DFT results

compound  system  functional  remark  widest angle at tin between Sn–C and Sn–N bonds [deg]
gaseous SnMe3(NiPr2)⁻  doublet, anion of: (diisopropylamido)trimethyltin  ωB97X-D3(BJ)  the ion is at best metastable  168